Simulation summary

Formula & Space group & Functional & Formation energy from the elements [eV atom⁻¹] & measured \\
\hline
cubic Ir8ZnAl7 & Pm-3m, #221 & r²SCAN & -0.97 & - \\
Ni2TiTe2 & P-3m1 & GGA-PBEsol & -0.48 & - \\
monoclinic Zn2AuInSn2Te8 & C2/m, #12 & r2SCAN+rVV10 & -0.21 & - \\
Li2Zn4O5 & I-4 & r²SCAN & -1.71 & - \\
LiMg2Ga2AlTe5 & Cmcm & r2SCAN+rVV10 & -0.69 & - \\
tetragonal IrPd4ZnGe & P4/mmm, #123 & r²SCAN & -0.19 & - \\
rhombohedral TlYTe2 & R-3m, #166 & r2SCAN+rVV10 & -1.25 & - \\
monoclinic MnTeO4 & P2/c, #13 & HSE & -1.31 & - \\
hexagonal ZrI2 (zirconium diiodide) & P63/mmc, #194 & r²SCAN & -1.01 & ZrI2 (phase not stated): formation enthalpy = -62 kcal/mol (298 K) \\
MgAl10N2O19 & C2/m & r2SCAN+rVV10 & -2.75 & - \\
tetragonal Ge2IrO6 & P42/mnm, #136 & r²SCAN & -1.48 & - \\
cubic GdFePd6 & Fm-3m, #225 & r²SCAN & -0.45 & - \\